First-principles data

Zr2MoPd [P4/mmm]
functional: BEEF-vdW
θD^el: 300.9 K